Calculated properties

orthorhombic Sb2Se3 [Pnma], Si on Sb's site, site 4c at 0.36 0.25 0.96, in the growth that favours it most; r²SCAN+rVV10 with HSE06 band edges; defect formation energy at the valence band maximum (q = +1): 0.25 eV; defect formation energy at the valence band maximum (q = 0): 1.36 eV; defect formation energy at the valence band maximum (q = -1): 2.17 eV
C19H13BrO3S [P-1], C vacancy, site 2i at 0.1 0.12 0.43; r²SCAN+rVV10 with HSE06 band edges; unpaired-electron count n_unp at a net charge of 0: 0.00; unpaired-electron count n_unp at a net charge of -1: 1
Ca4Ir8As7 [P21/m], (10-1) face, top layer half a layer of As, then Ir, Ir, Ca, Ir, As, 2 As and CaIr; DFT-r2SCAN; E_surf: 1.1 J/m²
AlICl6 [P21], O replacing Cl, site 2a: 0.19 0.81 0.95; r²SCAN+rVV10 with HSE06 band edges; acceptor ionization energy (-/0): 2.14 eV; E_c − ε(-/0): 1.28 eV
monoclinic ZrO2, Hf replacing Zr adjacent to Nb replacing Zr; PBE0; ε(0/+) − E_v: 4.18 eV; acceptor ionization energy (-/0): 4.82 eV
MgPt3O6 [Cmmm], S replacing O, 8p position, fractional coordinates 0.21, 0.37, 0, host decomposition products as atomic reservoirs; r²SCAN with HSE06 band edges; formation energy for E_F in the middle of the band gap: 4.43 eV
SrMo3O6(PO4)2 [P21/m], (001) face, top layer O, then O and O; r²SCAN+U; direction-averaged surface stress (tensile positive): 1.2 N/m
SrCaZnSb2 [Cmc21], (100) face, top layer SrCaZnSb2, then SrCaZnSb2; r²SCAN+rVV10; direction-averaged surface stress (tensile positive): 0.2 N/m
Li4NpO5 [I4/m], (101) face, top layer O, then Li, O and Np, from the bulk band edges; DFT-HSE06; conduction band minimum below the vacuum level: 2.5 eV
SrCaCuGeSi2 [Fmmm], (001) face, top layer half a layer of Ca, then Ge; DFT-r2SCAN; E_surf: 1.2 J/m²
FeMoN2 [P63/mmc], (0001) face, top layer half a layer of Fe, then N; DFT-r2SCAN; vacuum work function: 3.5 eV
CsTmS2 [R-3m], interstitial Tm; r²SCAN+rVV10 with HSE06 band edges; unpaired electron count excluding 4f shells at charge +3: 0.00; unpaired electron count excluding 4f shells at charge +2: 1; unpaired electron count excluding 4f shells at charge 0: 1
ZnxMg1−xGeP2 (x = 0.5) [I-42d], chemically disordered alloy; DFT-r2SCAN; average volume per atom: 21 Å^3/atom
Ag2AsPSe4 [P1], (1-10) face, top layer Ag, then Se, from the bulk band edges; r²SCAN+rVV10; VBM depth below vacuum: 5.7 eV
CsBC3BrF9 [P213], (210) face, top layer F (out of CsBF2), then F (out of CF4), CF (out of C2F), F (out of 4 F), F, C, F (out of BF), B (out of BF), CsBr2F2, F, CF, 3 F (out of 4 F), C (out of C2F), CF3 (out of CF4), CsBF2, C2F2, CsBF (out of CsBF2) and CF4, from the bulk band edges; DFT-HSE06; conduction band minimum below the vacuum level: 1.0 eV
BeSeO3·H2O [P212121], interstitial O; DFT-HSE06 (remark: further charges may be stable); ε(2-/0) − E_v: 4.15 eV; E_c − ε(2-/0): 2.43 eV
Cu2CdSi0.125Ge0.875S4 [Pmn21], chemically disordered alloy; DFT-HSE06; calculated band gap in the presence of spin-orbit coupling: 1.74 eV; calculated bandgap bowing coefficient b: 0.12 eV
GaNbO4 [C2/m], Si replacing Ga; DFT-HSE06 (remark: further charges may be stable); ε(0/+) − E_v: 4.53 eV; donor ionization energy (0/+): 0.60 eV
Cu2CdSnTeSe3 [Cm], interstitial H; DFT-HSE06; ε(0/+) − E_v: 0.60 eV; donor ionization energy (0/+): 0.00 eV
Na2LuMoO4(PO4) [Ibca], Lu vacancy; r²SCAN with HSE06 band edges (remark: further charges may be stable); emission FWHM at 300 K for electron capture in charge state -2: 0.77 eV
ZnPt3O6 [Cmmm], (001) face, top layer half a layer of Pt2O2, then ZnPtO4; DFT-r2SCAN; displacement of surface platinum atoms away from the middle of the slab: -0.40 Å; displacement of surface oxygen atoms away from the middle of the slab: 0.28 Å
Ba2ZrS4 [I4/mmm], Ba vacancy hopping, ion charge: 2, path: the easiest; r²SCAN+rVV10 on a learned potential's paths; diffusion barrier: 0.93 eV
defect chalcopyrite CdAl2Te4 [I-4], In on Cd's site, in the growth that favours it most; r²SCAN+rVV10 with HSE06 band edges; defect formation energy at the valence band maximum (q = +1): -1.11 eV; defect formation energy at the valence band maximum (q = 0): 0.74 eV; defect formation energy at the valence band maximum (q = -1): 2.69 eV
La0.375Y0.625VO3 [P21/c], random alloy; r²SCAN+U; alloy formation energy relative to the end members: 17.8 meV atom⁻¹; Ω (regular solution model): 0.380 eV per shared site; net spin moment m_s: 0.40 Bohr magnetons per atom; calculated density: 5.89 g cm⁻³; relative volume of mixing ΔV_mix/V_Vegard: 0.4 %
quartz (SiO2) [P3221], Mg replacing Si adjacent to Zr replacing Si; DFT-HSE06 (remark: Mg_Si–Zr_Si(0) has rearranged away from the named sites; the host may rearrange around Mg_Si–Zr_Si(0); shallow levels aren't counted); maximum stable charge: 0 e
Ca3AsN [Pnma], interstitial H, Δμ at the growth limit of lowest defect ΔH_f; r²SCAN with HSE06 band edges; defect formation energy at the valence band maximum (q = +1): -0.16 eV; defect formation energy at the valence band maximum (q = -1): 2.33 eV
GaV2O6 [Cm], (010) surface, ending in GaV2O6 over GaV2O6; r²SCAN+U; displacement of surface gallium atoms away from the middle of the slab: -0.32 Å; displacement of surface vanadium atoms away from the middle of the slab: 0.10 Å
In3BiTe [P21/m], (10-1) face, top layer In, then Te; r²SCAN+rVV10; vacuum work function: 4.7 eV
Ca3Ga2N4 [C2/c], self-trapped hole polaron; DFT-r2SCAN (remark: no self-trapped carrier was found); trapping energy: 0.00 eV
BiSbTe3 [R3m], Sn replacing Sb, Δμ at the growth limit of lowest defect ΔH_f; r²SCAN+rVV10 with HSE06 band edges; defect formation energy at the valence band maximum (q = 0): 0.24 eV; defect formation energy at the valence band maximum (q = -1): 0.24 eV
Al2MoO6 [P42/mnm], Mo on Al's site; DFT-HSE06 (remark: further charges may be stable); ε(2+/3+) − E_v: 1.48 eV; E_c − ε(2+/3+): 0.73 eV; ε(+/2+) − E_v: 1.64 eV; E_c − ε(+/2+): 0.57 eV
Pt2ZrGa [Cmcm], isolated Mn solute atom; DFT-r2SCAN (remark: it replaces Zr); E_sol at the solubility limit: 0.49 eV; misfit volume ΔV: -3.4 Å³ per solute atom; impurity moment μ_imp: 4.2 Bohr magnetons